{"compound": "rhombohedral SbTiO₃(112̄0) slab", "space_group": "No. 160", "system": "5.6 Å thick", "method": "DFT-r2SCAN", "largest atomic spin magnetic moment [μB]": 0.345}